DFT results

According to r2SCAN+rVV10, ordered Rb0.5K0.5TlI2 (P2/m) has an absolute value of the nuclear quadrupole coupling constant of potassium of 0.283 MHz and a max. NQR freq. (K) of 0.151 MHz.